Simulation summary

RuCo2Ag in P3m1, (11-20) surface, 7.9 Å film | mBEEF | density of electronic states g(E) within roughly 0.2 eV on either side of the Fermi level: 0.714 states/eV per atom | spin polarization P close to the Fermi level: -17.60 % | maximum atom-resolved spin moment: 2.043 μB
RuIr3 in P63/mmc, (10-10) surface, 9.4 Å film | PBEsol | density of electronic states g(E) within roughly 0.2 eV on either side of the Fermi level: 1.346 states/eV per atom
Ti3AuAl2 (010) in Cmmm, #65, 5.9 Å thick film | BLYP | density of electronic states g(E) within roughly 0.2 eV on either side of the Fermi level: 1.405 states/eV per atom
Ca2Fe2Ge2N in C2/m | PBEsol | density of electronic states g(E) within roughly 0.2 eV on either side of the Fermi level: 0.478 states/eV per atom | polycrystalline shear modulus in the Voigt-Reuss-Hill approximation: 57.97 GPa | isotropic Young's modulus in the Voigt–Reuss–Hill (VRH) scheme: 143.0 GPa | Poisson's ratio νH in the Hill approximation: 0.233 | polycrystalline longitudinal elastic wave velocity vl: 5.641 km/s | vt (polycrystal): 3.327 km/s
W6Mo (001) in I4/mmm, #139, 11.0 Å thick film | MS-PBEl | density of electronic states g(E) within roughly 0.2 eV on either side of the Fermi level: 0.826 states/eV per atom
WSnS3Se (110) in Imm2, #44, 15.3 Å thick film | mBEEF | density of electronic states g(E) within roughly 0.2 eV on either side of the Fermi level: 0.344 states/eV per atom
Ag8Al (100) in I4/mmm, #139, 4.3 Å thick film | PBEsol (remark: doubtful) | density of electronic states g(E) within roughly 0.2 eV on either side of the Fermi level: 0.252 states/eV per atom
NpOs2Si2 (100) in I4/mmm, #139, 6.2 Å thick film | HSE06 | density of electronic states g(E) within roughly 0.2 eV on either side of the Fermi level: 0.389 states/eV per atom | spin polarization P close to the Fermi level: 21.08 % | maximum atom-resolved spin moment: 3.905 μB
Zr6Ga2Al in P-62m, (10-10) surface, 13.0 Å film | PBEsol | density of electronic states g(E) within roughly 0.2 eV on either side of the Fermi level: 1.437 states/eV per atom
TiTa2Se4 (010) in C2/m, #12, 8.5 Å thick film | r2SCAN | density of electronic states g(E) within roughly 0.2 eV on either side of the Fermi level: 0.384 states/eV per atom | spin polarization P close to the Fermi level: 52.50 % | maximum atom-resolved spin moment: 1.206 μB
Sr2Ti2Bi2OF2 in I4/mmm, (100) surface, 6.1 Å film | r2SCAN (remark: doubtful) | density of electronic states g(E) within roughly 0.2 eV on either side of the Fermi level: 0.362 states/eV per atom
Ir8Ni in I4/mmm, #139 | N12 | density of electronic states g(E) within roughly 0.2 eV on either side of the Fermi level: 1.148 states/eV per atom
NiAl2 (100) in Immm, #71, 6.2 Å thick film | vdW-DF-cx | density of electronic states g(E) within roughly 0.2 eV on either side of the Fermi level: 0.396 states/eV per atom
HfTaSe2Te2 in P2/m, #10, 2D form, 1L nanosheet | rVV10 | density of electronic states g(E) within roughly 0.2 eV on either side of the Fermi level: 0.502 states/eV per atom
Mg2Rh3In in Cmmm, #65 | HSEsol | density of electronic states g(E) within roughly 0.2 eV on either side of the Fermi level: 0.316 states/eV per atom
VMo2 (001) in C2/m, #12, 17.4 Å thick film | PBEsol | density of electronic states g(E) within roughly 0.2 eV on either side of the Fermi level: 0.678 states/eV per atom
CrTaC2 (110) in P4/mmm, #123, 8.6 Å thick film | r2SCAN | density of electronic states g(E) within roughly 0.2 eV on either side of the Fermi level: 0.449 states/eV per atom | spin polarization P close to the Fermi level: 54.05 % | maximum atom-resolved spin moment: 2.473 μB
YbPb in P4/mmm, (101) surface, 5.5 Å film | r2SCAN (remark: doubtful) | density of electronic states g(E) within roughly 0.2 eV on either side of the Fermi level: 2.177 states/eV per atom
Ag6Al in R-3, #148 | PBEsol | density of electronic states g(E) within roughly 0.2 eV on either side of the Fermi level: 0.307 states/eV per atom | polycrystalline shear modulus in the Voigt-Reuss-Hill approximation: 28.10 GPa | isotropic Young's modulus in the Voigt–Reuss–Hill (VRH) scheme: 78.16 GPa | elastic constant C11: 172.6 GPa | elastic constant C12: 99.57 GPa | elastic constant C13: 84.87 GPa
Co3Al in Fm-3m, (110) surface, 5.9 Å film | PBEsol | density of electronic states g(E) within roughly 0.2 eV on either side of the Fermi level: 1.248 states/eV per atom | spin polarization P close to the Fermi level: -66.36 % | maximum atom-resolved spin moment: 1.852 μB
La6In2N, (111)-oriented slab, ~12 Å thick, indexed on the ordered crystal's axes, outermost In replaced by Ga | PBEsol | density of electronic states g(E) within roughly 0.2 eV on either side of the Fermi level: 1.285 states/eV per atom
IST in P-3m1, #164 | PBEsol | density of electronic states g(E) within roughly 0.2 eV on either side of the Fermi level: 0.299 states/eV per atom
RhNi3Al4 (110) in P4/mmm, #123, 8.2 Å thick film | PBEsol | density of electronic states g(E) within roughly 0.2 eV on either side of the Fermi level: 0.543 states/eV per atom
ZrNi2Cu in I4/mmm, #139 | BEEF-vdW | density of electronic states g(E) within roughly 0.2 eV on either side of the Fermi level: 0.434 states/eV per atom | Fermi-surface average of vF: 4.284 10⁵ m/s
Cu8Se (100) in I4/mmm, #139, 7.8 Å thick film | PBEsol (remark: doubtful) | density of electronic states g(E) within roughly 0.2 eV on either side of the Fermi level: 0.298 states/eV per atom
BaAuZnIn (11-20) in R3m, #160, 11.4 Å thick film | r2SCAN+SOC (remark: doubtful) | density of electronic states g(E) within roughly 0.2 eV on either side of the Fermi level: 0.461 states/eV per atom
BaIn3Bi (100) in I4mm, #107, 4.9 Å thick film | LDA (remark: doubtful: the cells may differ in a second way, such as a distortion that only some of them made, so their differences needn't come from the stated change) | density of electronic states g(E) within roughly 0.2 eV on either side of the Fermi level: 0.427 states/eV per atom
MoFe2Pt3 (110) in P4/mmm, #123, 5.7 Å thick film | LDA | density of electronic states g(E) within roughly 0.2 eV on either side of the Fermi level: 1.042 states/eV per atom | spin polarization P close to the Fermi level: -37.13 % | maximum atom-resolved spin moment: 3.163 μB
Co7Cu (100) in Imm2, #44, 6.1 Å thick film | r2SCAN | density of electronic states g(E) within roughly 0.2 eV on either side of the Fermi level: 0.776 states/eV per atom | spin polarization P close to the Fermi level: -62.78 % | maximum atom-resolved spin moment: 2.119 μB
Sc4FeBi (001) in C2/c, #15, 10.3 Å thick film | PBEsol | density of electronic states g(E) within roughly 0.2 eV on either side of the Fermi level: 1.005 states/eV per atom
Zr3Au2Zn4, (001)-oriented slab, film thickness ca. 14 Å, Miller–Bravais indices {10-11} in the hexagonal parent, Mg substitution at the outermost Zn positions | r2SCAN | density of electronic states g(E) within roughly 0.2 eV on either side of the Fermi level: 0.545 states/eV per atom
MgLaRhSi2 in I-4m2, #119 | HSE06 | density of electronic states g(E) within roughly 0.2 eV on either side of the Fermi level: 0.292 states/eV per atom